With r2SCAN+D3(BJ), we obtain for a Bi2Se2Te(100) slab [Immm] (12.7 Å thick) an E_surf of 0.36 J/m^2.
Calculations on an Ir atom occupying a Hf lattice site in AlB2-type hafnium diboride [P6/mmm] (1 out of 8) with DFT-LDA (remark: doubtful: it includes the strain energy of another functional's geometry) yield a ΔE_sub of 5.20 eV.